Within r²SCAN, Ta3Al2C in P4132 is found to have a density of 11.50 g/cm³, an energy above competing phases of -3 meV/atom, a cohesive energy of 6.97 eV/atom and a states at Fermi level of 0.28 per eV per atom.
Within HSEsol, CaMg7Cd24Te32 in Fmm2 is found to have a density of 5.33 g/cm³ and an energy above competing phases of 15 meV/atom.